When the dissociation of adsorbed O₃ into adsorbed O₂ and O on Ir(100) is calculated with RPBE//rev-vdW-DF2 (remark: it probably has a faster way to split; no saddle, as the path falls straight to the products; a reactant or product has no intact minimum), the peak energy of the proposed reaction pathway with respect to the gaseous reactant is -2.01 eV.